DFT results

Fe6Al3VSi2 [Cmmm, orthorhombic], +0.8% uniaxial strain along [001]
functional: PET-OMat-S (machine-learned potential)
energy relative to the unstrained cell: 0.618 meV/atom
uniaxial stress, positive in tension: 2.225 GPa

GaAl2N3 [Imm2, orthorhombic], +1% biaxial strain in the (001) plane
functional: PBEsol
energy relative to the unstrained cell: 1.675 meV/atom
mean in-plane stress, positive in tension: 2.572 GPa

GaS [R-3m, rhombohedral], -1% uniaxial strain along [11-20]
functional: LDA
energy relative to the unstrained cell: 0.703 meV/atom
uniaxial stress, positive in tension: -1.108 GPa

Mg2Zn2S3Se [Pm, monoclinic], +1.6% uniaxial strain along [010]
functional: r2SCAN
energy relative to the unstrained cell: 1.219 meV/atom
uniaxial stress, positive in tension: 1.105 GPa

CdZn4Te5 [P3m1, trigonal], -2% biaxial strain in the (0001) plane
functional: r2SCAN
energy relative to the unstrained cell: 7.454 meV/atom
mean in-plane stress, positive in tension: -2.062 GPa

CdIn2SnO6 [R3], +3% uniaxial strain along [1-100], other dimensions held
functional: r2SCAN
remark: doubtful: two programs disagree under PBEsol
energy relative to the unstrained cell: 9.686 meV/atom

YAl3O6 [R3], +0.75% uniaxial strain along [0001]
functional: r2SCAN
energy relative to the unstrained cell: 0.506 meV/atom
uniaxial stress, positive in tension: 2.236 GPa

bixbyite In2O3 [Ia-3], +1.2% biaxial strain in the (001) plane
functional: PET-OMAD-S+D3(BJ) (machine-learned potential)
energy relative to the unstrained cell: 2.702 meV/atom
mean in-plane stress, positive in tension: 2.772 GPa

Mg2Cd3S4Se [Imm2, orthorhombic], +1.5% biaxial strain in the (001) plane
functional: r2SCAN-L
energy relative to the unstrained cell: 1.594 meV/atom
mean in-plane stress, positive in tension: 0.634 GPa

Li2CdSiSe4 [I-4], -2.4% uniaxial strain along [100], other dimensions held
functional: PBEsol
energy relative to the unstrained cell: 2.125 meV/atom
uniaxial stress, positive in tension: -1.204 GPa

Ga3AlNAs3 [Pm, monoclinic], +0.5% biaxial strain in the (001) plane
functional: MACE-MPA-0+D3(BJ) (machine-learned potential)
energy relative to the unstrained cell: 0.384 meV/atom
mean in-plane stress, positive in tension: 0.639 GPa

sphalerite ZnSe, +1.5% uniaxial strain along [001]
functional: SOGGA
energy relative to the unstrained cell: 0.788 meV/atom
uniaxial stress, positive in tension: 0.746 GPa

Mg2ZnO3 [Immm, orthorhombic], +3.6% shear strain between [010] and [100]
functional: r2SCAN
energy relative to the unstrained cell: 5.153 meV/atom
shear stress: 4.866 GPa

α-SnS [Pnma, orthorhombic], +1% biaxial strain in the (100) plane
functional: PBEsol
remark: doubtful: it relaxed to a cell whose proportions differ from the given one's by over 8%
energy relative to the unstrained cell: 1.075 meV/atom
mean in-plane stress, positive in tension: 0.872 GPa

InGaPSb [Pmm2, orthorhombic], +3% uniaxial strain along [100], other dimensions held
functional: PBEsol
energy relative to the unstrained cell: 7.167 meV/atom
uniaxial stress, positive in tension: 2.689 GPa

α-Ge3N4, +2.4% biaxial strain in the (11-20) plane
functional: r2SCAN
energy relative to the unstrained cell: 15.59 meV/atom
mean in-plane stress, positive in tension: 8.259 GPa